Relaxed structures from a DFT study of F on O's site next to Sn on Zn's site in ZnO (P63mc)

They can include metastable forms and reference structures, such as a clean host or a free molecule. Learned potentials proposed many of the starting structures, and made any amorphous part.

A periodic cell (FO69SnZn69, charge +3), relaxed in HSE06:
140
Lattice="0 11.2562 -5.221 8.1234 -8.4421 -5.221 -8.1234 -8.4421 -5.221" pbc="T T T"
O 0.006 -9.376 -13.685
O 0.009 -3.753 -13.697
Zn 1.625 -4.691 -13.052
Zn -3.232 -1.893 -13.063
Zn 0 -7.513 -13.032
Zn -1.622 -4.701 -13.036
Zn 0.001 -1.868 -13.032
Zn 3.249 -1.868 -13.033
O 0.01 -13.106 -11.059
O -1.613 -10.302 -11.07
O 1.625 -10.321 -11.067
O -3.23 -7.509 -11.072
O 0.012 -7.511 -11.064
O 3.237 -7.511 -11.065
O -1.622 -4.695 -11.067
O 1.625 -4.692 -11.086
O -3.239 -1.874 -11.083
O -0.005 -1.888 -11.059
O 3.255 -1.888 -11.06
O -4.856 0.926 -11.071
O -1.634 0.938 -11.071
O 4.885 0.939 -11.071
O 1.625 0.934 -10.983
Zn 1.625 -0.986 -10.463
Zn -0.035 1.896 -10.472
Zn 3.285 1.896 -10.472
Zn -0.222 -14.875 -10.376
Zn -1.644 -12.153 -10.435
Zn 1.625 -12.161 -10.389
Zn 0.015 -9.378 -10.424
Zn -1.59 -6.564 -10.447
Zn 1.625 -6.559 -10.441
Zn 0.005 -3.766 -10.44
Zn 3.244 -3.766 -10.44
Zn -3.221 -3.732 -10.448
Zn -4.854 -0.98 -10.437
Zn -1.622 -0.939 -10.45
Zn 4.872 -0.938 -10.45
Zn -6.498 1.612 -10.377
Zn -3.24 1.862 -10.415
Zn 6.49 1.863 -10.415
O -1.618 -12.197 -8.46
O -3.257 -9.378 -8.461
O -1.607 -6.558 -8.465
O 1.625 -6.555 -8.463
O 4.857 -6.558 -8.466
O -6.498 -3.756 -8.463
O 0.002 -3.754 -8.461
O 3.248 -3.754 -8.461
O -3.234 -3.733 -8.465
O 6.484 -3.733 -8.465
O -4.879 -0.934 -8.464
O -1.626 -0.931 -8.465
O 4.876 -0.93 -8.465
O -6.498 1.884 -8.479
O -4.883 4.689 -8.477
O -1.643 4.681 -8.466
O 1.625 4.689 -8.468
O 4.893 4.681 -8.466
O 1.625 -12.186 -8.419
O 0.008 -9.383 -8.436
O 3.241 -9.383 -8.436
O -4.807 -6.524 -8.394
O 1.625 -0.951 -8.426
O -3.264 1.876 -8.449
O -0.016 1.888 -8.434
O 3.266 1.888 -8.433
O 6.514 1.876 -8.448
Zn 1.625 0.942 -8.231
Zn -0.029 -1.894 -7.855
Zn 3.279 -1.894 -7.855
Zn -0.004 3.788 -7.852
Zn 3.254 3.788 -7.852
Zn -4.784 -10.408 -7.81
Zn -1.608 -10.328 -7.835
Zn 1.625 -10.312 -7.782
Zn 4.858 -10.327 -7.835
Zn -3.133 -7.541 -7.805
Zn 0.023 -7.499 -7.842
Zn 3.227 -7.499 -7.842
Zn -1.616 -4.684 -7.838
Zn 1.625 -4.687 -7.837
Zn 4.866 -4.684 -7.838
Zn -4.849 -4.564 -7.798
Zn -6.498 -1.856 -7.823
Zn -3.248 -1.853 -7.832
Zn 6.498 -1.853 -7.833
Zn -4.873 0.929 -7.811
Zn -1.652 0.928 -7.846
Zn 4.902 0.928 -7.845
Zn -3.252 3.742 -7.816
Zn -1.642 6.55 -7.842
Zn 1.625 6.559 -7.843
F -6.496 -7.505 -6.163
O 0.003 -7.5 -5.853
O 3.246 -7.5 -5.853
O -1.647 -4.695 -5.854
O 1.625 -4.685 -5.852
O 4.897 -4.696 -5.854
O -0.024 -1.888 -5.855
O 3.273 -1.888 -5.855
O -1.643 0.934 -5.851
O -0.002 3.783 -5.855
O 3.251 3.783 -5.855
O -1.635 6.569 -5.862
O 1.625 6.582 -5.858
O -0.017 9.369 -5.85
O -3.239 -7.52 -5.845
O 6.489 -7.52 -5.845
O -4.885 -4.664 -5.837
O -3.261 -1.86 -5.849
O -3.252 3.747 -5.846
Zn 1.625 -1.074 -5.332
Zn -0.116 1.952 -5.322
Zn 3.366 1.952 -5.322
Zn -1.592 -6.558 -5.22
Zn 1.625 -6.559 -5.234
Zn 4.841 -6.558 -5.22
Zn -4.655 -6.435 -5.156
Zn -0.012 -3.783 -5.24
Zn 3.261 -3.783 -5.24
Zn -3.23 -3.711 -5.214
Zn -4.889 -0.935 -5.203
Zn -1.643 -0.941 -5.229
Zn 4.892 -0.941 -5.229
O 1.625 0.94 -5.186
Zn -3.284 1.878 -5.227
Zn -1.653 4.711 -5.227
Zn 1.625 4.718 -5.23
Zn -0.019 7.463 -5.216
O -0.007 -3.78 -3.255
O 3.257 -3.78 -3.255
O -3.255 -3.755 -3.239
O 1.625 -1.019 -3.179
O -1.617 -0.935 -3.24
O -0.066 1.919 -3.173
Sn 1.625 0.937 -3.081
Zn -0.09 -1.966 -2.589
Zn -1.741 0.901 -2.583
Zn -0.025 3.878 -2.577

A periodic cell (FO69SnZn69, charge +1), relaxed in HSE06:
140
Lattice="0 11.2562 -5.221 8.1234 -8.4421 -5.221 -8.1234 -8.4421 -5.221" pbc="T T T"
O -0.006 -9.407 -13.671
O 0.013 -3.751 -13.702
Zn -1.621 -4.695 -13.054
Zn -3.249 -1.886 -13.059
Zn -0.044 -7.558 -13.01
Zn 1.625 -4.686 -13.037
Zn 0.001 -1.858 -13.048
Zn 3.248 -1.857 -13.048
O -0.065 -13.007 -11.068
O -1.646 -10.271 -11.069
O 1.624 -10.294 -11.065
O -3.234 -7.491 -11.09
O -1.611 -4.69 -11.079
O 1.625 -4.692 -11.078
O -3.236 -1.886 -11.077
O 0.005 -1.876 -11.071
O 3.245 -1.876 -11.071
O -4.888 0.877 -11.05
O -1.631 0.941 -11.064
O 1.625 0.932 -11.068
O 4.881 0.942 -11.064
O -0.001 -7.502 -11.05
O 3.251 -7.503 -11.05
Zn 1.624 -12.171 -10.455
Sn -6.497 2.072 -10.488
Zn -0.151 -14.835 -10.418
Zn -1.687 -12.123 -10.427
Zn -0.003 -9.381 -10.431
Zn -1.62 -6.558 -10.436
Zn 1.625 -6.566 -10.438
Zn -3.235 -3.759 -10.449
Zn 0.003 -3.748 -10.439
Zn 3.246 -3.747 -10.439
Zn -4.866 -1.02 -10.423
Zn -1.62 -0.942 -10.447
Zn 1.625 -0.939 -10.433
Zn 4.869 -0.941 -10.447
Zn -3.229 1.881 -10.443
Zn 0.007 1.872 -10.445
Zn 3.243 1.872 -10.445
Zn 6.479 1.881 -10.442
O 1.624 -12.198 -8.467
O -1.617 -6.563 -8.454
O 1.625 -6.563 -8.457
O 4.866 -6.563 -8.454
O -4.83 -6.535 -8.52
O -6.499 -3.762 -8.462
O -3.234 -3.749 -8.469
O 0.004 -3.746 -8.459
O 3.245 -3.746 -8.459
O 6.483 -3.749 -8.469
O -4.868 -0.965 -8.45
O -1.62 -0.936 -8.465
O 4.869 -0.935 -8.464
O -3.266 1.873 -8.469
O 0 1.879 -8.458
O 3.249 1.879 -8.458
O 6.515 1.873 -8.468
O -4.888 4.692 -8.481
O -1.641 4.687 -8.477
O 1.625 4.691 -8.477
O 4.89 4.686 -8.477
O -1.632 -12.188 -8.446
O -3.257 -9.376 -8.449
O -0.001 -9.384 -8.45
O 3.25 -9.384 -8.45
O 1.624 -0.932 -8.447
O -6.499 1.799 -8.414
Zn -4.86 -10.336 -7.869
Zn -3.243 -7.494 -7.856
Zn -1.626 0.938 -7.852
Zn 4.875 0.938 -7.852
Zn -0.004 3.763 -7.86
Zn 3.253 3.762 -7.86
Zn -1.623 -10.313 -7.828
Zn 1.625 -10.323 -7.833
Zn 4.872 -10.312 -7.828
Zn 0.006 -7.507 -7.838
Zn 3.244 -7.507 -7.838
Zn -4.862 -4.671 -7.832
Zn -1.618 -4.686 -7.835
Zn 1.625 -4.689 -7.837
Zn 4.867 -4.686 -7.835
Zn -6.499 -1.892 -7.82
Zn -3.23 -1.886 -7.828
Zn 0 -1.874 -7.833
Zn 3.249 -1.873 -7.833
Zn 6.479 -1.886 -7.828
Zn -4.83 0.884 -7.789
Zn 1.625 0.943 -7.833
Zn -3.253 3.747 -7.833
Zn -1.625 6.557 -7.838
Zn 1.625 6.554 -7.837
F -6.501 -6.59 -6.227
O -3.269 -7.5 -5.861
O -0.001 -7.512 -5.852
O 3.25 -7.511 -5.852
O 6.518 -7.499 -5.861
O 1.624 -4.693 -5.853
O -1.64 0.951 -5.869
O -3.263 3.752 -5.858
O -0.009 3.776 -5.877
O 3.257 3.776 -5.877
O 1.625 6.546 -5.852
O -1.638 6.557 -5.856
O -1.615 -4.687 -5.848
O 4.864 -4.687 -5.848
O -4.811 -4.566 -5.847
O 0.001 -1.873 -5.839
O 3.248 -1.872 -5.839
O -3.229 -1.83 -5.847
O 1.625 0.949 -5.829
O 0.016 9.321 -5.828
Zn -0.029 1.907 -5.288
Zn 3.278 1.907 -5.287
Zn -1.609 -6.563 -5.239
Zn 1.624 -6.569 -5.239
Zn 4.857 -6.563 -5.239
Zn -4.725 -6.395 -5.197
Zn 0.009 -3.755 -5.23
Zn 3.239 -3.755 -5.23
Zn -3.189 -3.682 -5.206
Zn -4.872 -0.939 -5.21
Zn -1.611 -0.909 -5.224
Zn 1.624 -0.941 -5.247
Zn 4.86 -0.908 -5.224
Zn -3.254 1.885 -5.216
Zn -1.64 4.683 -5.228
Zn 1.624 4.669 -5.226
Zn -0.008 7.422 -5.202
O -0.044 1.908 -3.3
O 0.003 -3.757 -3.239
O 3.246 -3.757 -3.239
O -3.242 -3.746 -3.225
O -1.617 -0.934 -3.228
O 1.625 -0.918 -3.217
Zn 1.624 1.008 -2.895
Zn -0.014 -1.894 -2.647
Zn -1.631 0.948 -2.635
Zn -0.012 3.771 -2.611

A periodic cell (FO69SnZn69, charge +3), relaxed in DD-r2SCAN (23.1% exact exchange):
140
Lattice="0 11.1744 -5.1763 8.0644 -8.3808 -5.1763 -8.0644 -8.3808 -5.1763" pbc="T T T"
O 0.007 -9.307 -13.57
O 0.014 -3.726 -13.58
Zn -3.206 -1.879 -12.954
Zn 0.004 -7.458 -12.923
Zn -1.606 -4.666 -12.927
Zn 1.613 -4.657 -12.933
Zn 0.003 -1.856 -12.918
Zn 3.223 -1.855 -12.918
O 0.016 -13.016 -10.966
O -1.596 -10.23 -10.975
O 1.613 -10.247 -10.974
O -3.202 -7.456 -10.973
O 0.014 -7.458 -10.97
O 3.211 -7.458 -10.97
O -1.61 -4.66 -10.971
O 1.613 -4.659 -10.983
O -3.216 -1.855 -10.99
O -0.003 -1.874 -10.959
O 3.228 -1.874 -10.959
O -4.824 0.926 -10.981
O -1.62 0.933 -10.973
O 4.846 0.933 -10.973
O 1.613 0.926 -10.879
Zn -1.575 -6.516 -10.359
Zn -3.197 -3.7 -10.362
Zn -4.821 -0.965 -10.352
Zn 1.613 -0.976 -10.359
Zn -1.611 -0.931 -10.361
Zn 4.836 -0.931 -10.361
Zn -0.033 1.88 -10.369
Zn 3.258 1.88 -10.368
Zn -0.201 -14.778 -10.293
Zn -1.625 -12.07 -10.347
Zn 1.612 -12.071 -10.299
Zn 0.017 -9.31 -10.333
Zn 1.613 -6.513 -10.347
Zn 0.004 -3.738 -10.349
Zn 3.221 -3.738 -10.349
Zn -6.452 1.624 -10.298
Zn -3.217 1.849 -10.329
Zn 6.443 1.849 -10.329
O -1.603 -12.109 -8.386
O -3.233 -9.31 -8.388
O 0.01 -9.316 -8.36
O 3.216 -9.316 -8.36
O -1.592 -6.51 -8.392
O 1.613 -6.51 -8.385
O 4.818 -6.51 -8.392
O -6.452 -3.73 -8.394
O -3.21 -3.704 -8.394
O 0.001 -3.728 -8.384
O 3.224 -3.728 -8.384
O 6.435 -3.704 -8.394
O -4.846 -0.926 -8.394
O -1.616 -0.923 -8.391
O 4.841 -0.923 -8.391
O -6.452 1.876 -8.41
O -3.244 1.863 -8.376
O 6.47 1.863 -8.376
O -1.637 4.646 -8.394
O 4.862 4.646 -8.394
O -4.853 4.655 -8.404
O 1.613 4.653 -8.395
O 1.613 -12.096 -8.343
O -4.771 -6.475 -8.326
O 1.613 -0.942 -8.337
O -0.017 1.874 -8.346
O 3.242 1.874 -8.345
Zn 1.613 0.937 -8.118
Zn -4.75 -10.335 -7.75
Zn -1.596 -10.253 -7.767
Zn 4.821 -10.253 -7.767
Zn 0.022 -7.447 -7.77
Zn 3.203 -7.447 -7.77
Zn -1.606 -4.65 -7.773
Zn 1.613 -4.654 -7.77
Zn 4.831 -4.65 -7.773
Zn -0.033 -1.881 -7.786
Zn 3.258 -1.881 -7.786
Zn -6.452 -1.844 -7.759
Zn -3.228 -1.838 -7.767
Zn 6.454 -1.838 -7.767
Zn -1.646 0.922 -7.777
Zn 4.872 0.922 -7.777
Zn -3.234 3.715 -7.75
Zn -0.008 3.764 -7.786
Zn 3.233 3.764 -7.786
Zn -1.633 6.502 -7.778
Zn 1.612 6.511 -7.781
Zn 1.613 -10.238 -7.706
Zn -3.11 -7.485 -7.743
Zn -4.813 -4.531 -7.736
Zn -4.843 0.923 -7.747
F -6.452 -7.452 -6.103
O -3.224 -7.467 -5.797
O 6.449 -7.467 -5.797
O 0.001 -7.449 -5.797
O 3.224 -7.449 -5.797
O -1.642 -4.664 -5.804
O 1.612 -4.652 -5.8
O 4.867 -4.664 -5.804
O -4.855 -4.635 -5.79
O -0.029 -1.877 -5.802
O 3.255 -1.877 -5.801
O -3.244 -1.849 -5.799
O -1.637 0.925 -5.797
O -3.229 3.721 -5.795
O -0.003 3.762 -5.804
O 3.228 3.762 -5.804
O -1.623 6.525 -5.814
O 1.612 6.54 -5.811
O -0.016 9.307 -5.805
Zn 1.613 -1.071 -5.296
Zn -0.119 1.94 -5.286
Zn 3.344 1.94 -5.286
Zn -1.588 -6.514 -5.178
Zn 1.612 -6.513 -5.191
Zn 4.813 -6.514 -5.178
Zn -0.016 -3.76 -5.2
Zn 3.241 -3.76 -5.199
Zn -3.215 -3.689 -5.171
Zn -4.856 -0.929 -5.157
Zn -1.638 -0.937 -5.186
Zn 4.863 -0.938 -5.185
O 1.613 0.933 -5.16
Zn -3.264 1.865 -5.183
Zn -1.642 4.681 -5.185
Zn 1.612 4.691 -5.189
Zn -0.019 7.416 -5.176
Zn -4.639 -6.397 -5.117
O -0.009 -3.757 -3.23
O 3.234 -3.757 -3.229
O -3.236 -3.728 -3.21
O 1.612 -1.014 -3.157
O -1.607 -0.929 -3.212
O -0.068 1.906 -3.15
Sn 1.613 0.929 -3.062
Zn -0.09 -1.955 -2.574
Zn -1.729 0.896 -2.567
Zn -0.026 3.85 -2.56

A periodic cell (FO69SnZn69, charge +1), relaxed in DD-r2SCAN (23.1% exact exchange):
140
Lattice="0 11.1744 -5.1763 8.0644 -8.3808 -5.1763 -8.0644 -8.3808 -5.1763" pbc="T T T"
O -0.006 -9.344 -13.55
O 0.018 -3.728 -13.586
Zn -0.042 -7.509 -12.897
Zn -1.605 -4.664 -12.944
Zn 1.613 -4.658 -12.92
Zn -3.226 -1.878 -12.945
Zn 0.001 -1.85 -12.937
Zn 3.224 -1.85 -12.937
O -0.07 -12.906 -10.968
O -1.636 -10.196 -10.97
O 1.612 -10.22 -10.967
O 0 -7.451 -10.951
O 3.226 -7.451 -10.951
O -3.21 -7.438 -10.992
O -1.598 -4.659 -10.983
O 1.613 -4.662 -10.977
O -3.213 -1.874 -10.979
O 0.005 -1.867 -10.974
O 3.22 -1.867 -10.974
O -1.621 0.93 -10.965
O 1.613 0.92 -10.97
O 4.846 0.93 -10.965
O -4.862 0.87 -10.949
Zn 1.612 -12.086 -10.368
Zn -3.211 -3.735 -10.359
Zn -1.607 -0.94 -10.357
Zn 4.832 -0.939 -10.357
Zn -3.208 1.863 -10.355
Zn 0.006 1.853 -10.353
Zn 3.219 1.853 -10.353
Zn 6.434 1.863 -10.355
Sn -6.451 2.068 -10.398
Zn -0.137 -14.73 -10.336
Zn -1.68 -12.034 -10.333
Zn -0.003 -9.316 -10.34
Zn -1.608 -6.512 -10.346
Zn 1.613 -6.523 -10.343
Zn 0.003 -3.723 -10.346
Zn 3.223 -3.723 -10.346
Zn -4.832 -1.016 -10.331
Zn 1.613 -0.937 -10.341
O -1.622 -12.104 -8.367
O 1.612 -12.114 -8.394
O -3.234 -9.312 -8.371
O -0.001 -9.321 -8.373
O 3.226 -9.321 -8.373
O -4.792 -6.49 -8.446
O -1.604 -6.519 -8.378
O 1.613 -6.519 -8.378
O 4.829 -6.519 -8.378
O -6.452 -3.741 -8.385
O -3.21 -3.726 -8.394
O 0.004 -3.722 -8.381
O 3.221 -3.722 -8.381
O 6.435 -3.725 -8.394
O -4.833 -0.963 -8.374
O -1.608 -0.932 -8.389
O 1.612 -0.929 -8.37
O 4.833 -0.932 -8.389
O -3.246 1.856 -8.396
O -0.001 1.86 -8.381
O 3.226 1.86 -8.381
O 6.471 1.856 -8.395
O -1.632 4.647 -8.403
O 4.857 4.647 -8.403
O -4.857 4.653 -8.41
O 1.612 4.652 -8.403
O -6.452 1.78 -8.344
Zn -4.826 -10.267 -7.798
Zn 1.613 -10.254 -7.764
Zn -1.611 -10.242 -7.759
Zn 4.836 -10.242 -7.759
Zn 0.006 -7.457 -7.768
Zn 3.22 -7.457 -7.769
Zn -3.219 -7.442 -7.788
Zn -1.606 -4.655 -7.766
Zn 1.612 -4.658 -7.768
Zn 4.831 -4.655 -7.766
Zn -4.827 -4.641 -7.76
Zn -6.452 -1.884 -7.752
Zn -3.206 -1.877 -7.759
Zn -0.001 -1.863 -7.761
Zn 3.226 -1.863 -7.761
Zn 6.431 -1.876 -7.759
Zn -1.618 0.928 -7.785
Zn 1.612 0.933 -7.761
Zn 4.843 0.929 -7.785
Zn -3.234 3.717 -7.768
Zn -0.005 3.732 -7.794
Zn 3.23 3.732 -7.793
Zn -1.613 6.503 -7.769
Zn 1.613 6.5 -7.767
Zn -4.796 0.872 -7.72
F -6.453 -6.487 -6.202
O -0.003 -7.462 -5.797
O 3.228 -7.462 -5.797
O -3.252 -7.449 -5.809
O 6.476 -7.448 -5.808
O -1.603 -4.658 -5.794
O 1.612 -4.663 -5.799
O 4.827 -4.658 -5.794
O -4.77 -4.527 -5.792
O 0.001 -1.863 -5.783
O 3.224 -1.862 -5.783
O -3.203 -1.816 -5.793
O -1.63 0.942 -5.817
O 1.613 0.939 -5.773
O -3.241 3.722 -5.807
O -0.009 3.748 -5.826
O 3.234 3.747 -5.825
O -1.626 6.507 -5.802
O 1.612 6.495 -5.798
O 0.024 9.252 -5.771
Zn -1.603 -6.522 -5.195
Zn 1.612 -6.527 -5.194
Zn 4.827 -6.521 -5.195
Zn -4.705 -6.351 -5.16
Zn -3.16 -3.654 -5.157
Zn 0.01 -3.733 -5.182
Zn 3.215 -3.733 -5.183
Zn -4.836 -0.936 -5.164
Zn -1.597 -0.902 -5.175
Zn 1.612 -0.938 -5.196
Zn 4.822 -0.902 -5.175
Zn -3.231 1.869 -5.17
Zn -0.029 1.891 -5.243
Zn 3.254 1.891 -5.242
Zn -1.629 4.646 -5.183
Zn 1.612 4.631 -5.179
Zn -0.007 7.365 -5.155
O -0.047 1.891 -3.271
O -3.218 -3.723 -3.191
O 0.003 -3.735 -3.206
O 3.222 -3.735 -3.206
O -1.605 -0.932 -3.194
O 1.613 -0.914 -3.182
Zn 1.612 1 -2.864
Zn -0.013 -1.886 -2.621
Zn -1.621 0.938 -2.612
Zn -0.013 3.739 -2.584

A periodic cell (FO69SnZn69, charge +3), relaxed in r2SCAN:
140
Lattice="0 11.2083 -5.2113 8.0889 -8.4062 -5.2113 -8.0889 -8.4062 -5.2113" pbc="T T T"
O 0.006 -9.335 -13.665
O 0.013 -3.736 -13.672
Zn 0.004 -7.48 -13.008
Zn -1.61 -4.679 -13.011
Zn 1.618 -4.671 -13.022
Zn -3.215 -1.885 -13.039
Zn 0.003 -1.86 -13.002
Zn 3.232 -1.86 -13.002
O -1.6 -10.263 -11.053
O 1.617 -10.278 -11.052
O -3.209 -7.481 -11.051
O 1.618 -4.674 -11.064
O -3.226 -1.86 -11.067
O -4.836 0.929 -11.058
O 0.017 -13.054 -11.044
O 0.015 -7.481 -11.047
O 3.22 -7.481 -11.048
O -1.615 -4.674 -11.048
O -0.002 -1.879 -11.035
O 3.237 -1.879 -11.035
O -1.623 0.936 -11.049
O 1.618 0.929 -10.965
O 4.858 0.937 -11.049
Zn -0.205 -14.821 -10.359
Zn -1.63 -12.107 -10.413
Zn 1.617 -12.108 -10.366
Zn 0.017 -9.338 -10.401
Zn -1.579 -6.535 -10.426
Zn 1.617 -6.533 -10.415
Zn -3.206 -3.711 -10.429
Zn 0.006 -3.749 -10.418
Zn 3.229 -3.749 -10.418
Zn -4.836 -0.968 -10.419
Zn 1.617 -0.975 -10.423
Zn -1.615 -0.934 -10.428
Zn 4.85 -0.933 -10.428
Zn -6.471 1.626 -10.364
Zn -3.225 1.854 -10.395
Zn -0.029 1.883 -10.432
Zn 3.264 1.884 -10.431
Zn 6.46 1.854 -10.395
O -1.594 -6.529 -8.452
O 4.829 -6.529 -8.452
O -6.472 -3.74 -8.453
O -3.217 -3.714 -8.454
O 6.452 -3.714 -8.455
O -4.861 -0.929 -8.453
O -1.622 -0.926 -8.452
O 4.857 -0.926 -8.451
O -6.471 1.88 -8.468
O -4.866 4.671 -8.461
O -1.642 4.66 -8.454
O 1.618 4.667 -8.456
O 4.877 4.66 -8.454
O -1.608 -12.145 -8.445
O 1.617 -12.133 -8.405
O -3.24 -9.339 -8.447
O 0.01 -9.344 -8.422
O 3.225 -9.344 -8.422
O -4.772 -6.487 -8.39
O 1.618 -6.53 -8.446
O 0.003 -3.739 -8.446
O 3.232 -3.739 -8.446
O 1.617 -0.946 -8.395
O -3.254 1.869 -8.435
O -0.017 1.88 -8.403
O 3.253 1.88 -8.402
O 6.49 1.87 -8.435
Zn 1.618 0.94 -8.146
Zn -4.762 -10.369 -7.8
Zn -1.599 -10.283 -7.815
Zn 1.617 -10.268 -7.758
Zn 4.834 -10.283 -7.815
Zn -3.116 -7.508 -7.792
Zn 0.023 -7.471 -7.819
Zn 3.212 -7.471 -7.819
Zn -1.61 -4.664 -7.822
Zn 1.617 -4.669 -7.82
Zn 4.845 -4.664 -7.822
Zn -4.826 -4.541 -7.786
Zn -0.034 -1.887 -7.836
Zn 3.269 -1.887 -7.836
Zn -6.472 -1.849 -7.808
Zn -3.238 -1.843 -7.816
Zn 6.473 -1.843 -7.816
Zn -4.858 0.926 -7.797
Zn -1.652 0.924 -7.826
Zn 4.887 0.924 -7.826
Zn -3.244 3.727 -7.8
Zn -0.008 3.777 -7.835
Zn 3.243 3.777 -7.835
Zn -1.639 6.521 -7.828
Zn 1.617 6.53 -7.829
F -6.471 -7.475 -6.135
O -1.628 6.546 -5.856
O 1.617 6.561 -5.853
O -3.233 -7.492 -5.839
O 0.001 -7.473 -5.838
O 3.234 -7.473 -5.838
O 6.468 -7.491 -5.84
O -1.647 -4.679 -5.847
O 1.617 -4.667 -5.844
O 4.881 -4.679 -5.847
O -4.871 -4.648 -5.833
O -3.254 -1.856 -5.842
O -0.032 -1.884 -5.845
O 3.267 -1.885 -5.845
O -1.645 0.925 -5.84
O -3.239 3.732 -5.837
O -0.003 3.776 -5.847
O 3.237 3.776 -5.847
O -0.018 9.336 -5.847
Zn 1.617 -1.077 -5.332
Zn -0.121 1.947 -5.323
Zn 3.356 1.947 -5.322
Zn -1.593 -6.535 -5.211
Zn 1.617 -6.533 -5.223
Zn 4.827 -6.535 -5.21
Zn -0.016 -3.772 -5.232
Zn 3.25 -3.772 -5.231
Zn -3.225 -3.701 -5.202
Zn -4.871 -0.932 -5.189
Zn -1.644 -0.942 -5.216
Zn 4.878 -0.942 -5.216
O 1.618 0.936 -5.203
Zn -3.275 1.871 -5.215
Zn -1.648 4.695 -5.217
Zn 1.617 4.706 -5.22
Zn -0.019 7.439 -5.208
Zn -4.65 -6.415 -5.148
O -0.009 -3.771 -3.255
O 3.244 -3.771 -3.255
O -3.246 -3.738 -3.234
O 1.617 -1.032 -3.186
O -1.614 -0.933 -3.237
O -0.082 1.919 -3.18
Sn 1.617 0.932 -3.078
Zn -0.093 -1.963 -2.589
Zn -1.738 0.898 -2.582
Zn -0.028 3.865 -2.574
